crystal	symmetry	method	result
BeCu2PbTe4	P1, #1	SevenNet-0 (machine-learned potential)	isotropic shear modulus μ (Hill approximation) 8.56 GPa; E_VRH 24.07 GPa; maximum zone-centre vibrational frequency of the computational cell 396.2 cm⁻¹; configurational energy (I-4 ordering taken as zero) 3.100 meV/atom; Hill-averaged Poisson ratio 0.406; longitudinal acoustic velocity (polycrystalline average) 2.972 km/s
Ti2CdBr4	C2/m, #12	DFT (PBEsol)	isotropic shear modulus μ (Hill approximation) 10.17 GPa; E_VRH 25.30 GPa; Hill-averaged Poisson ratio 0.244; longitudinal acoustic velocity (polycrystalline average) 2.567 km/s; transverse sound velocity vt of the polycrystalline aggregate 1.494 km/s; Debye temperature from elastic wave velocities 163.5 K
Pd6Au5Cd	P2/m, #10	MACE-MPA-0 (machine-learned potential)	isotropic shear modulus μ (Hill approximation) 37.58 GPa; E_VRH 103.2 GPa; Hill-averaged Poisson ratio 0.373; longitudinal acoustic velocity (polycrystalline average) 3.607 km/s; transverse sound velocity vt of the polycrystalline aggregate 1.625 km/s; Debye temperature from elastic wave velocities 212.7 K
ordered Pd5Al0.5Ga0.5As	I4/mmm, #139	SevenNet-l3i5 (machine-learned potential)	isotropic shear modulus μ (Hill approximation) 48.21 GPa; E_VRH 131.0 GPa; elastic stiffness coefficient c11 216.7 GPa; elastic stiffness coefficient c12 104.3 GPa; elastic stiffness coefficient c13 138.5 GPa; elastic stiffness coefficient c33 200.6 GPa
BaAuAl	Pnma	MACE-MPA-0 (machine-learned potential)	isotropic shear modulus μ (Hill approximation) 14.33 GPa; E_VRH 36.90 GPa; Hill-averaged Poisson ratio 0.287; longitudinal acoustic velocity (polycrystalline average) 2.665 km/s; transverse sound velocity vt of the polycrystalline aggregate 1.456 km/s; Debye temperature from elastic wave velocities 156.3 K
GaAl2Te3	C2/m, #12	SevenNet-0+D3(BJ) (machine-learned potential)	isotropic shear modulus μ (Hill approximation) 9.27 GPa; E_VRH 23.71 GPa; Hill-averaged Poisson ratio 0.278
ScWRu	Imma, #74	MACE-MPA-0 (machine-learned potential)	isotropic shear modulus μ (Hill approximation) 63.12 GPa; E_VRH 170.7 GPa; Hill-averaged Poisson ratio 0.352; longitudinal acoustic velocity (polycrystalline average) 5.162 km/s; transverse sound velocity vt of the polycrystalline aggregate 2.465 km/s; Debye temperature from elastic wave velocities 317.4 K
Co3AgCu4	Cm, #8	PET-OMat-S (machine-learned potential)	isotropic shear modulus μ (Hill approximation) 48.15 GPa; E_VRH 130.0 GPa; Hill-averaged Poisson ratio 0.350; longitudinal acoustic velocity (polycrystalline average) 4.791 km/s; transverse sound velocity vt of the polycrystalline aggregate 2.302 km/s; Debye temperature from elastic wave velocities 333.7 K
Cu4ZnAl	C2/m, #12	PET-OMAD-S (machine-learned potential)	isotropic shear modulus μ (Hill approximation) 50.03 GPa; E_VRH 133.1 GPa; Hill-averaged Poisson ratio 0.331; longitudinal acoustic velocity (polycrystalline average) 4.998 km/s; transverse sound velocity vt of the polycrystalline aggregate 2.514 km/s; Debye temperature from elastic wave velocities 365.4 K
Ni3AuCu2	P6/mmm, #191	PET-OMat-S (machine-learned potential)	isotropic shear modulus μ (Hill approximation) 64.35 GPa; E_VRH 166.3 GPa; elastic stiffness coefficient c11 275.4 GPa; elastic stiffness coefficient c12 104.0 GPa; elastic stiffness coefficient c13 66.50 GPa; elastic stiffness coefficient c33 199.9 GPa
ScZr5	Cm	SevenNet-0 (machine-learned potential)	isotropic shear modulus μ (Hill approximation) 7.48 GPa; E_VRH 21.76 GPa; Hill-averaged Poisson ratio 0.455; longitudinal acoustic velocity (polycrystalline average) 3.924 km/s; transverse sound velocity vt of the polycrystalline aggregate 1.127 km/s; Debye temperature from elastic wave velocities 133.5 K
MnFe8Ni3	Pmmm	SevenNet-0 (machine-learned potential)	isotropic shear modulus μ (Hill approximation) 53.27 GPa; E_VRH 145.8 GPa; Hill-averaged Poisson ratio 0.369; longitudinal acoustic velocity (polycrystalline average) 5.639 km/s; transverse sound velocity vt of the polycrystalline aggregate 2.570 km/s; Debye temperature from elastic wave velocities 380.7 K
V2Cu5Pd	P-4m2, #115	SevenNet-l3i5 (machine-learned potential)	isotropic shear modulus μ (Hill approximation) 37.61 GPa; E_VRH 103.8 GPa; elastic stiffness coefficient c11 168.9 GPa; elastic stiffness coefficient c12 116.5 GPa; elastic stiffness coefficient c13 138.9 GPa; elastic stiffness coefficient c33 172.1 GPa
IrGa2	C2/m	MACE-MPA-0 (machine-learned potential)	isotropic shear modulus μ (Hill approximation) 53.61 GPa; E_VRH 140.4 GPa; Hill-averaged Poisson ratio 0.310; longitudinal acoustic velocity (polycrystalline average) 4.084 km/s; transverse sound velocity vt of the polycrystalline aggregate 2.144 km/s; Debye temperature from elastic wave velocities 284.9 K
Nb2WMo	Fm-3m	SevenNet-l3i5 (machine-learned potential)	isotropic shear modulus μ (Hill approximation) 41.38 GPa; E_VRH 117.0 GPa; elastic stiffness coefficient c11 293.5 GPa; elastic stiffness coefficient c12 194.6 GPa; elastic stiffness coefficient c44 36.73 GPa; Hill-averaged Poisson ratio 0.414
Xe	P63/mmc	SevenNet-l3i5+D3(BJ) (machine-learned potential)	isotropic shear modulus μ (Hill approximation) 0.91 GPa; E_VRH 2.62 GPa; total energy with respect to the face-centered cubic phase 0.06 meV/atom; Hill-averaged Poisson ratio 0.434